[r2SCAN+rVV10] rhombohedral YKS2 [R-3m, rhombohedral]: heat of formation = -2.21 eV atom⁻¹
[GGA-PBEsol] trigonal ScCa2N2 [P-3m1, trigonal]: total magnetic moment per atom = 0.00 Bohr magnetons per atom
[r2SCAN+rVV10, from the optical spectrum] tetragonal BiSnNa2 [P4/mmm, tetragonal]: Drude plasma frequency = 7.38 eV
[r²SCAN] PbFCl-type strontium fluoroiodide (remark: without LO-TO splitting): highest Γ-point phonon frequency = 297 cm-1
[optB86b-vdW] orthorhombic mercury(II) hydroxide fluoride [Pmn2_1, orthorhombic]: ΔE vs. competing phases = 50 meV/atom
[r2SCAN+rVV10] MoTe4Br [P-1]: frequency of the lowest Γ-point optical mode = 27 cm-1, highest Γ-point phonon frequency including LO–TO splitting = 280 cm-1, mean polar phonon frequency = 72 cm-1
[r²SCAN] CaH [P4/nmm]: plasma energy ħω_p (r2SCAN) = 3.43 eV, r2SCAN resistivity of a square wire of width 8 nm at 300 K = 18.5 μΩ-cm, ρ_ph(77 K) from Ziman's formula with r2SCAN = 1.53 μΩ-cm, phonon-limited (1/ρ)(dρ/dT) at T = 300 K from r2SCAN = 0.449 % per K, Drude relaxation time at 300 K (r2SCAN) = 37.2 fs, ρ_max/ρ_min over crystal directions in r2SCAN = 3.87
[GGA-PBEsol] Mo4Ni3Al5B4 [Pmmm]: atomic volume = 11.4 Å³ per atom